KCuSe in P6₃/mmc, temperature: 300 by PET-OMAD, anharmonic (SCPH) (on a structure that the potential relaxed and DFT didn't) -> lowest static mode wavenumber in the superlattice at 300 K from SCPH using a machine-learned force field 30 cm-1, lowest static phonon frequency among unit-cell-doubling modes at 300 K from SCPH using a machine-learning interatomic potential 30 cm-1, SCPH anharmonicity score at 300 K computed with a machine-learned interatomic potential 0.31, F_vib(300 K, SCPH, MLIP) -43.9 meV per atom, temperature above which the structure is dynamically stable by SCPH with a machine-learning interatomic potential 0.0 K
PbBiO₂F in P2₁/m, temperature: 300 by PET-MAD, anharmonic (SCPH), on a structure that the potential relaxed and DFT didn't -> lowest static mode wavenumber in the superlattice at 300 K from SCPH using a machine-learned force field -32 cm-1, lowest static phonon frequency among unit-cell-doubling modes at 300 K from SCPH using a machine-learning interatomic potential -32 cm-1, SCPH anharmonicity score at 300 K computed with a machine-learned interatomic potential 0.36
Pb₂La₂O₇ in Fd-3m, temperature: 300 by PET-MAD, anharmonic (SCPH), on a structure that the potential relaxed and DFT didn't -> lowest static mode wavenumber in the superlattice at 300 K from SCPH using a machine-learned force field 60 cm-1, lowest static phonon frequency among unit-cell-doubling modes at 300 K from SCPH using a machine-learning interatomic potential 60 cm-1, degree of anharmonicity at 300 K with zero-point vibrations included (SCPH, ML potential) 0.23, F_vib(300 K, SCPH, MLIP) 15.8 meV per atom, temperature above which the structure is dynamically stable by SCPH with a machine-learning interatomic potential 0.0 K, σ^A (300 K, SCPH, MLIP, no zero-point motion) 0.21
CaNi₅Si₃ in Cmcm, temperature: 300 by PET-MAD, anharmonic (SCPH), on a structure that the potential relaxed and DFT didn't -> lowest static mode wavenumber in the superlattice at 300 K from SCPH using a machine-learned force field 52 cm-1, lowest static phonon frequency among unit-cell-doubling modes at 300 K from SCPH using a machine-learning interatomic potential 64 cm-1, SCPH anharmonicity score at 300 K computed with a machine-learned interatomic potential 0.20, F_vib(300 K, SCPH, MLIP) 8.5 meV per atom, temperature above which the structure is dynamically stable by SCPH with a machine-learning interatomic potential 0.0 K